Ca2Au2Cu (space group Immm) was studied in AM05 (remark: doubtful: it relaxed to a cell whose proportions differ from the given one's by over 8%), where its bulk modulus equals 65 GPa.
intermetallic Au3Cu2 (space group Fmmm) was studied in GGA-PBEsol, where its bulk modulus equals 171 GPa.
Within HSE03, Sc2SbBi (space group P63/mmc) is found to have a bulk modulus of 67 GPa.
Within PET-OMat-S (machine-learned potential), the lanthanum yttrium bismuth antimonide La3YBiSb3 (space group Amm2) is found to have a bulk modulus of 50 GPa.